* freestanding Hf0.5Zr0.5O2 membrane with (001) faces and 7 cation layers, derived from the tetragonal P42/nmc polymorph, indexed with a = 3.6 Å, b = 3.6 Å, c = 5.2 Å, alternating Hf/Zr layers, no adsorbates: r2SCAN+rVV10 (remark: not checked against measurements) longitudinal surface stress along the 5.06 Å edge of the surface cell (negative if compressive) 1.99 N/m, surface stress perpendicular to the 5.06 Å cell edge (tensile positive) 2.09 N/m, unsigned shear surface stress along the cell's 5.06 Å side 0.03 N/m
* freestanding (101)-oriented ZrO2 thin film 8 cation layers thick, cut from the ferroelectric orthorhombic Pca2_1 phase, c as the polar axis, uptake of 1 H2O per surface plus transfer of 1 H⁺ from the positive to the negative surface, cell area 37 Å²: r2SCAN+rVV10 (remark: not checked against measurements) longitudinal surface stress along the 5.06 Å edge of the surface cell (negative if compressive) 0.65 N/m, surface stress perpendicular to the 5.06 Å cell edge (tensile positive) 4.61 N/m, unsigned shear surface stress along the cell's 5.06 Å side 0.68 N/m